Simulation summary

formula  space group  theory  Ag–Al nearest-neighbor distance [Å]  Eu–Ag nearest-neighbor distance [Å]
hexagonal EuAg2Al3  P6/mmm  DFT-r2SCAN  2.72  3.21